Within r2SCAN with half a core hole, the O atom (of those within 4 Å) whose 1s level changes most at an O vacancy (charge 0) in Ga₂O₃ (amorphous) (remark: such values missed their lab check; a learned potential made the glass; some sites include a lasting rearrangement of the glass) is found to have an O K-edge absorption centroid shift relative to the same atom without the defect, averaged over 33 sites of -0.18 eV, a shift of the intensity-weighted mean energy of the oxygen K-edge absorption from the same atom's defect-free value, minimum over 33 sites of -0.61 eV, a highest value over 33 sites of the oxygen K-edge X-ray absorption centroid shift, referenced to the same atom without the defect of 0.33 eV, a site-to-site variation in the centroid shift of the oxygen K-edge absorption spectrum (1σ, 33 sites) of 0.23 eV and a mean O K-edge center-of-mass shift with respect to the defect-free structure at the same site, 28 sites bonded to 3 Ga of -0.17 eV.